Computed values

HSE06 predicts that MnFeSi$_{2}$ (Fm-3m) has a DOS within ~0.4 eV of E$_{F}$ of 0.477 states/eV per atom. r2SCAN predicts that In2Ga2STe3 (R3m) has a lowest optical-branch frequency at the BZ center (negative for an imaginary mode) of 28.82 cm-1. r²SCAN+D3(BJ)-ATM predicts that a zinc substitutional on copper in a sheet of CuC$_{4}$N$_{2}$H$_{4}$Cl$_{2}$ (1 out of 4) has an E$_{vac}$ − E$_{VBM}$ of 5.86 eV. PBEsol gives the (10-11) surface of Ta7V6 (R-3m) (4.3 Å film) a work function of 4.17 eV.